At the r²SCAN level, Rh2PdB2 (space group Cc) shows an elastic constant C11 of 259 GPa, an elastic constant C12 of 181 GPa, an elastic constant C13 of 190 GPa, an elastic constant C22 of 256 GPa, an elastic constant C23 of 187 GPa and an elastic constant C33 of 314 GPa.
According to r²SCAN, Zr3Zn2Al (space group P4/mmm) has an elastic constant C11 of 128 GPa, an elastic constant C12 of 89.9 GPa, an elastic constant C13 of 104 GPa, an elastic constant C33 of 128 GPa, an elastic constant C44 of 85.0 GPa and an elastic constant C66 of 53.8 GPa.
According to r²SCAN, Sc2Zr (space group C2/m) has an elastic constant C46 of -0.7 GPa.
According to r²SCAN, tetragonal Sr2Pt4Zn3Al (space group P-4m2) has an elastic constant C11 of 143 GPa, an elastic constant C12 of 58.8 GPa, an elastic constant C13 of 93.8 GPa, an elastic constant C33 of 150 GPa, an elastic constant C44 of 33.6 GPa and an elastic constant C66 of 22.8 GPa.
At the r²SCAN level, orthorhombic Sr3In3Ga2 (space group Cmcm) shows an elastic constant C44 of 25.4 GPa, an elastic constant C55 of 37.5 GPa and an elastic constant C66 of 27.6 GPa.
According to r²SCAN, orthorhombic SbO(AsO4) (space group P212121) has an elastic constant C44 of 57.2 GPa, an elastic constant C55 of 67.2 GPa and an elastic constant C66 of 68.7 GPa.
At the r²SCAN+rVV10 level, KAlH4P4O14 (space group P-1) shows an elastic constant C45 of -14.7 GPa, an elastic constant C46 of 7.5 GPa and an elastic constant C56 of 8.3 GPa.
At the r²SCAN level, monoclinic Bi2MgRuO6 (space group P21/c) shows an elastic constant C11 of 232 GPa, an elastic constant C12 of 78.2 GPa, an elastic constant C13 of 61.3 GPa, an elastic constant C22 of 176 GPa, an elastic constant C23 of 73.0 GPa and an elastic constant C33 of 186 GPa.
At the r²SCAN+U level, rhombohedral Mg2FeAsO6 (space group R3) shows an elastic constant C11 of 345 GPa, an elastic constant C12 of 134 GPa, an elastic constant C13 of 105 GPa, an elastic constant C33 of 306 GPa, an elastic constant C44 of 94.7 GPa and an elastic constant C14 of 15.6 GPa.
At the r²SCAN+rVV10 level, tetragonal Ba2Sr2Sb2O (space group I4/mmm) shows an elastic constant C11 of 86.2 GPa, an elastic constant C12 of 27.0 GPa, an elastic constant C13 of 21.8 GPa, an elastic constant C33 of 76.2 GPa, an elastic constant C44 of 21.1 GPa and an elastic constant C66 of 41.2 GPa.
At the r²SCAN level, trigonal Co2IrSb6 (space group P-31m) shows an elastic constant C11 of 186 GPa, an elastic constant C12 of 69.4 GPa, an elastic constant C13 of 78.5 GPa, an elastic constant C33 of 130 GPa, an elastic constant C44 of 78.0 GPa and an elastic constant C15 of 7.1 GPa.
At the r²SCAN+rVV10 level, GeAsTe3 (space group P21/m) shows an elastic constant C11 of 42.6 GPa, an elastic constant C12 of 22.2 GPa, an elastic constant C13 of 19.1 GPa, an elastic constant C22 of 81.4 GPa, an elastic constant C23 of 20.8 GPa and an elastic constant C33 of 65.6 GPa.